DFT (r2SCAN) gives Ag6HgS7 (space group R3) an atomic volume of 22.2 Å3/atom.
DFT (r2SCAN) predicts that beta-silicon nitride has a calculated bandgap of 4.99 eV. Experimentally, Si3N4 (amorphous) has a band gap of 4.8 eV (photoelectron spectroscopy).
r²SCAN+rVV10 gives K4ZnP2 (space group R-3m) a frequency of the lowest Γ-point optical mode of 52 1/cm and a highest zone-centre phonon wavenumber with the longitudinal-optical (LO) correction of 449 1/cm.
DFT (PBE) gives LiRhBeAl (space group F-43m) a net magnetic moment μ of 0.00 μB per atom.
DD-RSH-CAM with spin-orbit coupling predicts that Pb2SnF6 (space group Aem2) has a calculated bandgap of 5.33 eV.
DFT (PBEsol) predicts that Ho2ThMgAs4 (space group P4/mmm) has a mean linear thermal expansion coefficient at 300 K (full QHA, PBEsol) of 10.9 10⁻⁶/K and a PBEsol percentage of the other modes' thermal expansion cancelled at 300 K by phonons that stiffen on expansion of 4 %.
r²SCAN, of the electrons alone, at long wavelengths predicts that LiAuO2 (space group C2/m) has a birefringence δ of 0.922 and an optical index n of 2.343.
DFT (r2SCAN) predicts that Y3Cu3Sb4 (space group I-43d) has a crystal density of 7.16 g/cm3, a decomposition energy ΔEd (compound minus competing phases) of 8 meV per atom and a cohesive energy per atom of 4.25 eV/atom.
DFT (r2SCAN) gives AgZnF3 (space group R-3c) a net magnetic moment μ of 0.00 μB per atom.
DFT (PBEsol) predicts that ThFe2 (space group Fd-3m) has a minimum eigenvalue of the electron-phonon resistivity tensor ρe-ph at 300 K of 54.19 micro-ohm cm, an average current spin polarisation with electron–phonon scattering alone of 44 %, a magnitude of the average transport spin polarization (electron–phonon scattering only) of 44 % and a highest spin polarisation of the phonon-limited conductivity along any direction of 44 %.
DFT (r2SCAN) gives CaMg2GaN3 (space group R3m) an atomic volume of 12.8 Å3/atom.
DFT (r2SCAN) predicts that Na5Hf2F13 (space group C2/m) has a heat of formation of -3.61 eV/atom.
hybrid DFT (HSE06) predicts that barium iodide (space group Fm-3m) has a calculated bandgap of 4.48 eV.
DFT (r2SCAN) gives Sr2AgSi3 (space group Fmmm) an atomic volume of 23.9 Å3/atom.
DFT (PBEsol) gives CrIrPtBe (space group P4mm) an atomic volume of 12.1 Å3/atom.
DFT (r2SCAN) gives divanadium hydride (space group C222) a crystal density of 5.88 g/cm3, a cohesive energy per atom of 4.08 eV/atom and a total DOS at the Fermi energy of 0.668 per eV per atom.